Calculated properties

r2SCAN meta-GGA gives the Nb-Cr-Ru compound Nb5CrRu4 (P4/mmm, no. 123) a R at λ = 450 nm of 59 %, a R at λ = 550 nm of 60 %, a R at λ = 633 nm of 61 % and a R at λ = 650 nm of 60 %.
r2SCAN meta-GGA predicts that the Pd-Cu-Ag compound Pd5CuAg4 (P4/mmm, no. 123) has a R at λ = 450 nm of 50 %, a R at λ = 550 nm of 56 %, a R at λ = 633 nm of 60 % and a R at λ = 650 nm of 61 %.
r2SCAN meta-GGA predicts that CaScPt2 (P4/mmm) has a R at λ = 450 nm of 47 %, a R at λ = 550 nm of 60 %, a R at λ = 633 nm of 70 % and a R at λ = 650 nm of 71 %.
r2SCAN meta-GGA gives the Y-Zn-In compound Y6ZnIn5 (Cmmm, no. 65) a R at λ = 450 nm of 60 %, a R at λ = 550 nm of 58 %, a R at λ = 633 nm of 60 % and a R at λ = 650 nm of 61 %.
r2SCAN meta-GGA predicts that HfZrCSb (P-6m2, no. 187) has a R at λ = 450 nm of 44 %, a R at λ = 550 nm of 52 %, a R at λ = 633 nm of 58 % and a R at λ = 650 nm of 58 %.
r2SCAN meta-GGA predicts that the Ti-Ru-Rh-Ir compound TiRuRhIr (Pmmm, no. 47) has a R at λ = 450 nm of 68 %, a R at λ = 550 nm of 64 %, a R at λ = 633 nm of 61 % and a R at λ = 650 nm of 61 %.
r2SCAN+rVV10 predicts that the Sr-Pd-Pt-Bi compound Sr2PdPt3Bi4 (P-4m2, no. 115) has a R at λ = 450 nm of 39 %, a R at λ = 550 nm of 45 %, a R at λ = 633 nm of 51 % and a R at λ = 650 nm of 51 %.
r2SCAN+rVV10 gives the strontium platinum bismuth nitride Sr2PtBiN (P4/mmm, no. 123) a R at λ = 450 nm of 49 %, a R at λ = 550 nm of 51 %, a R at λ = 633 nm of 48 % and a R at λ = 650 nm of 48 %.
r2SCAN meta-GGA gives the palladium gold silicide Pd5AuSi (P4/mmm, no. 123) a R at λ = 450 nm of 50 %, a R at λ = 550 nm of 57 %, a R at λ = 633 nm of 60 % and a R at λ = 650 nm of 61 %.
r2SCAN meta-GGA gives the La-Rh-Pd compound La2RhPd (P2_1/m, no. 11) a R at λ = 450 nm of 53 %, a R at λ = 550 nm of 54 %, a R at λ = 633 nm of 53 % and a R at λ = 650 nm of 52 %.
r2SCAN meta-GGA predicts that the Y-Ag-Au compound Y2AgAu (P4/mmm, no. 123) has a R at λ = 450 nm of 27 %, a R at λ = 550 nm of 39 %, a R at λ = 633 nm of 52 % and a R at λ = 650 nm of 55 %.
r2SCAN meta-GGA predicts that Sc2Rh5B2Sb (P4/mbm, no. 127) has a R at λ = 450 nm of 46 %, a R at λ = 550 nm of 49 %, a R at λ = 633 nm of 48 % and a R at λ = 650 nm of 49 %.
r2SCAN meta-GGA gives the molybdenum chromium gallium carbide MoCrGaC (P6_3mc, no. 186) a R at λ = 450 nm of 47 %, a R at λ = 550 nm of 49 %, a R at λ = 633 nm of 51 % and a R at λ = 650 nm of 52 %.
r2SCAN+rVV10 gives the strontium silver antimonide SrAg2Sb2 (I4/mmm, no. 139) a R at λ = 450 nm of 47 %, a R at λ = 550 nm of 42 %, a R at λ = 633 nm of 40 % and a R at λ = 650 nm of 40 %.
r2SCAN meta-GGA gives the palladium germanide Pd3Ge (Immm, no. 71) a R at λ = 450 nm of 44 %, a R at λ = 550 nm of 55 %, a R at λ = 633 nm of 63 % and a R at λ = 650 nm of 64 %.
r2SCAN meta-GGA predicts that the thulium cobalt germanide TmCo2Ge2 (I4/mmm, no. 139) has a R at λ = 450 nm of 45 %, a R at λ = 550 nm of 41 %, a R at λ = 633 nm of 47 % and a R at λ = 650 nm of 48 %.
r2SCAN meta-GGA predicts that the Ba-Rh-Au-Ga compound Ba2RhAuGa (P4/nmm, no. 129) has a R at λ = 450 nm of 37 %, a R at λ = 550 nm of 48 %, a R at λ = 633 nm of 57 % and a R at λ = 650 nm of 57 %.
r2SCAN meta-GGA predicts that the La-Rh-Au compound La2RhAu3 (Pmm2, no. 25) has a R at λ = 450 nm of 46 %, a R at λ = 550 nm of 50 %, a R at λ = 633 nm of 49 % and a R at λ = 650 nm of 49 %.
r2SCAN meta-GGA predicts that Ca3Pd7Si4 (C2/m) has a R at λ = 450 nm of 50 %, a R at λ = 550 nm of 54 %, a R at λ = 633 nm of 56 % and a R at λ = 650 nm of 57 %.
r2SCAN meta-GGA predicts that HfZrZn2 (Fm-3m) has a R at λ = 450 nm of 56 %, a R at λ = 550 nm of 58 %, a R at λ = 633 nm of 56 % and a R at λ = 650 nm of 55 %.
r2SCAN meta-GGA predicts that the hafnium zirconium carbide HfZrC (C2/m, no. 12) has a R at λ = 450 nm of 34 %, a R at λ = 550 nm of 44 %, a R at λ = 633 nm of 50 % and a R at λ = 650 nm of 52 %.
r2SCAN meta-GGA predicts that Ti6ON (P-31c, no. 163) has a R at λ = 450 nm of 52 %, a R at λ = 550 nm of 51 %, a R at λ = 633 nm of 55 % and a R at λ = 650 nm of 55 %.
r2SCAN meta-GGA gives SrSn2 (Fd-3m) a R at λ = 450 nm of 49 %, a R at λ = 550 nm of 69 %, a R at λ = 633 nm of 79 % and a R at λ = 650 nm of 81 %.
r2SCAN meta-GGA gives the Ba-Mg-Zn compound BaMg2Zn2 (I4/mmm, no. 139) a R at λ = 450 nm of 65 %, a R at λ = 550 nm of 69 %, a R at λ = 633 nm of 68 % and a R at λ = 650 nm of 68 %.